Compound; Symmetry; Method; Remark; Result; experimental value
cubic KTaO3; -; r2SCAN meta-GGA; -; "hole mass in the heaviest direction 2.02 mₑ; holes' distance to the next band at their edge 0.00 eV; holes' least distance to the next band, among the states near their edge 0.00 eV; distance from the holes' edge to the other spin's 0.00 eV"; -
GeSi2As3; Cmc2_1, orthorhombic; r2SCAN+rVV10; -; "hole mass in the heaviest direction 0.73 mₑ; holes' distance to the next band at their edge 1.25 eV; holes' least distance to the next band, among the states near their edge 1.15 eV; distance from the holes' edge to the other spin's 0.00 eV"; -
WSBr; F-43m, cubic; r2SCAN+rVV10; -; "hole mass in the heaviest direction 7.83 mₑ; holes' distance to the next band at their edge 0.00 eV; holes' least distance to the next band, among the states near their edge 0.00 eV; distance from the holes' edge to the other spin's 0.00 eV"; -
1T-HfSe2; -; r2SCAN+rVV10; -; "hole mass in the heaviest direction 0.70 mₑ; holes' distance to the next band at their edge 0.00 eV; holes' least distance to the next band, among the states near their edge 0.00 eV; distance from the holes' edge to the other spin's 0.00 eV"; -
NaAgGaAlO4; P3m1, trigonal; r2SCAN+rVV10; or more; hole mass in the heaviest direction 50 mₑ; -
ordered CoSb2.25As0.75; R3, rhombohedral; r2SCAN+rVV10; -; "hole mass in the heaviest direction 0.13 mₑ; holes' distance to the next band at their edge 0.86 eV; holes' least distance to the next band, among the states near their edge 0.74 eV; distance from the holes' edge to the other spin's 0.00 eV"; -
Si; Imma, orthorhombic; r2SCAN meta-GGA; -; "hole mass in the heaviest direction 0.49 mₑ; holes' distance to the next band at their edge 0.13 eV; holes' least distance to the next band, among the states near their edge 0.06 eV; distance from the holes' edge to the other spin's 0.00 eV"; Si (phase not stated): hole mass 0.16 m_e (lowest hole mass)
Hf3O3N2; Cmcm, orthorhombic; r2SCAN meta-GGA; -; "hole mass in the heaviest direction 2.38 mₑ; holes' distance to the next band at their edge 0.17 eV; holes' least distance to the next band, among the states near their edge 0.11 eV; distance from the holes' edge to the other spin's 0.00 eV"; -